DFT results

1. ZnSnSe3 [R-3, No. 148]: DFT-PBEsol crystal density 5.711 g cm⁻³, average nearest-neighbor distance 2.450 Å, lattice parameter a 6.660 Å, length of lattice vector c 19.12 Å, ⟨dNN⟩ (Se site, 4-fold coordination) 2.864 Å
2. Sn4Si2TeSe [P-6m2]: PBEsol+SOC (remark: doubtful: it includes the strain energy of another functional's geometry) formation enthalpy 0.0 eV per atom